Computed values

r²SCAN gives ZrTi2Co9 in R-3m an EFG Vzz (Zr) of 7.72 ×10²¹ V/m², a Zr-site field-gradient asymmetry parameter of 0.00, an unsigned quadrupole coupling constant (QCC) of Zr of 32.9 MHz, a max. NQR freq. (Zr) of 9.86 MHz, an EFG Vzz (Ti) of 1.39 ×10²¹ V/m² and a Ti-site field-gradient asymmetry parameter of 0.00.
r2SCAN+rVV10 predicts that rhombohedral Cu2RuCl6 in R-3, rhombohedral has an EFG Vzz (Cu) of 3.65 ×10²¹ V/m², a Cu-site field-gradient asymmetry parameter of 0.00, an unsigned quadrupole coupling constant (QCC) of Cu of 19.4 MHz, a max. NQR freq. (Cu) of 9.70 MHz, an EFG Vzz (Ru) of 4.90 ×10²¹ V/m² and a Ru-site field-gradient asymmetry parameter of 0.00.